Simulation summary

When the surface reaction C2H5_ads → CH3CH_ads + H_ads on NiAl(110), Al/Ni termination is calculated with rev-vdW-DF2 (remark: not checked against measurements), the reaction energy (each species adsorbed separately) is 0.35 eV.
We ran RPBE//rev-vdW-DF2 on the reaction TiCp2* → Ti(cyclo[CCHCHCHCH])(Cp)* + H* on Al-terminated Al3Ti(110) (remark: this method puts whole depositions too far uphill; a bond is so stretched that an adsorbate may be little more than its pieces) and found that its reaction energy (each species adsorbed separately) is -0.23 eV.
When the reaction CH2CHCHCO* + O* → CHCHCHCO* + OH* on Rh(111) is calculated with RPBE//rev-vdW-DF2 (remark: not checked against measurements), the reaction energy (each species adsorbed separately) is 0.46 eV.
When the reaction Ti(N(CH3)2)(Cp)* → Ti(N(CH3)2)* + (Cp)* on Si/Ti-terminated C54-TiSi2(131) (axes a < b < c) is calculated with rev-vdW-DF2 (remark: this method puts whole depositions too far uphill), the reaction energy (each species adsorbed separately) is 0.88 eV.